DFT results

We ran r²SCAN on K5TlF8 (I-4) and found that its electron density of states mass is 1.1 m_e, its effective density of conduction states at 300 K is 3e+19 per cm³, its distance to the next conduction band is 4.76 eV, its hole mass is 13 m_e, its hole density of states mass is 31 m_e and its effective density of valence states at 300 K is 4.2e+21 per cm³. We ran r2SCAN+rVV10 on FrRb2H3 (P-3m1) and found that its electron density of states mass is 1.2 m_e, its effective density of conduction states at 300 K is 3.2e+19 per cm³, its distance to the next conduction band is 1.12 eV, its hole mass is 0.82 m_e, its hole density of states mass is 0.92 m_e and its effective density of valence states at 300 K is 2.2e+19 per cm³. When NiSO4·H2O (C2/c) is calculated with r2SCAN+U, the electron density of states mass is 42 m_e, the effective density of conduction states at 300 K is 6.8e+21 per cm³, the distance to the next conduction band of its spin is 0.00 eV, the hole mass is 3.7 m_e, the hole density of states mass is 5.9 m_e and the effective density of valence states at 300 K is 3.6e+20 per cm³. We ran r²SCAN on TmBi2O4Br (P4/mmm) and found that its electron density of states mass is 0.28 m_e, its effective density of conduction states at 300 K is 3.6e+18 per cm³, its distance to the next conduction band is 2.06 eV, its hole mass is 0.96 m_e, its hole density of states mass is 1.9 m_e and its effective density of valence states at 300 K is 6.4e+19 per cm³. We ran r2SCAN+rVV10 on Rb2NbCl5F (I4mm) and found that its electron density of states mass is 4.0 m_e, its effective density of conduction states at 300 K is 2e+20 per cm³, its distance to the next conduction band of its spin is 0.03 eV, its hole mass is 48 m_e, its hole density of states mass is 14 m_e and its effective density of valence states at 300 K is 1.3e+21 per cm³. We ran r2SCAN+rVV10 on Na2NdBiTe4 (P2/m) and found that its electron density of states mass is 0.45 m_e, its effective density of conduction states at 300 K is 7.7e+18 per cm³, its distance to the next conduction band is 0.45 eV, its hole mass is 0.60 m_e, its hole density of states mass is 0.99 m_e and its effective density of valence states at 300 K is 2.5e+19 per cm³. We ran r2SCAN+rVV10 on C30H39N3O7 (P1) and found that its electron density of states mass is 9.0 m_e, its effective density of conduction states at 300 K is 6.8e+20 per cm³, its distance to the next conduction band is 0.07 eV, its hole mass is 43 m_e, its hole density of states mass is 11 m_e and its effective density of valence states at 300 K is 9.2e+20 per cm³. When CsNaTiS3 (C2/c) is calculated with r2SCAN+rVV10, the electron density of states mass is 1.8 m_e, the effective density of conduction states at 300 K is 6.1e+19 per cm³, the distance to the next conduction band is 0.63 eV, the hole mass is 1.1 m_e, the hole density of states mass is 2.0 m_e and the effective density of valence states at 300 K is 7.1e+19 per cm³.